DFT results

phenacite-type Ge3N4, neutral germanium vacancy, Ge-rich limit, 28-atom supercell by PET-OMat-S+D3(BJ) (machine-learned potential) => E_f 9.15 eV
NiFePdCo (space group P31m) by WC (remark: doubtful: it includes the strain energy of another functional's geometry) => mixing enthalpy with respect to P-6m2 NiFe2Co and P-6m2 NiPd2Co -24.85 meV per atom